1. monoclinic HfTiMo2Si4 in C2/m, (100) face, 18.8 Å film: r2SCAN (remark: doubtful) DOS near EF (about ±0.2 eV) 0.314 states/eV per atom
2. monoclinic TiVGe2Si2 in C2: PBEsol DOS near EF (about ±0.2 eV) 0.356 states/eV per atom